Calculated properties

Crystal & Space group & System & Method & CQ(⁶⁹Ga) [MHz] & Voronoi spin population of the atom [electrons] \\
\hline
wurtzite GaN & P63mc & Fe on Ga's site next to Mg on Ga's site, charge -1, spin 5/2, about Cs symmetry, nucleus: Ga with 4 N at 1.91 to 1.96 Å, 3.21 Å from the atom with the most spin, mean of 2 alike & DD-PBE0 on HSE06 geometries & -11.0 & 0.009 \\